Calculated properties

formula, symmetry, system, functional, density of states N(E) averaged over approximately EF ± 0.2 eV [states/eV per atom]
Ba2Cu2AsSbF2, P4mm, -1.2% biaxial strain in the (001) plane, HSE06, 0.239
Hf3P4, C2/m, -, r2SCAN, 0.157
Zr3Ti3N (zirconium titanium nitride), P1, -, OFR2, 0.984
A15 Nb3Si, -, -, rSCAN, 1.308
Ti-Ru-Rh-In compound TiRuRhIn, F-43m, -, HSE06, 0.056
Ru-Pt-Cu-Al compound RuPtCu2Al2, Fmm2, on the lattice of RuCoCu2Al2, r2SCAN+rVV10, 0.698
W2MoCo2Si4 (tungsten molybdenum cobalt silicide), P3m1, -, HSE03+SOC, 0.243
W-Ni compound WNi8, I4/mmm, -, HSE12, 0.420